DFT results

Within r²SCAN+rVV10, orthorhombic CsS(011) on a cubic Ge(110) substrate is found to have a work of separation per unit area of 0.441 J m⁻², a closest atomic contact across the interface of 2.61 Å and an interfacial dipole of -2.18 eV.
the InGaAs (In fraction 0.25)/In0.375Al0.5Ga0.125As heterojunction, (001) orientation, at the in-plane lattice constant of In0.25Al0.75As was studied in HSE06+SOC, where its conduction band offset Ec(second layer) − Ec(first layer) equals 0.421 eV, its valence band offset Ev(first layer) − Ev(second layer) equals 0.245 eV, its computed band gap Eg of the first layer equals 0.860 eV and its computed band gap Eg of the second layer equals 1.53 eV.
rhombohedral Y2C(0001) on a rhombohedral Sb2Te3(0001) substrate was studied in r²SCAN+rVV10, where its closest atomic contact across the interface equals 3.02 Å and its interfacial dipole equals -0.263 eV.
a cubic SrS(100)/cubic Si(100) stack, coincidence cell 3 was studied in r²SCAN+rVV10 with HSE06 band edges, where its valence band offset Ev(film) − Ev(substrate) equals -1.71 eV and its conduction band offset Ec(film) − Ec(substrate) equals 0.594 eV.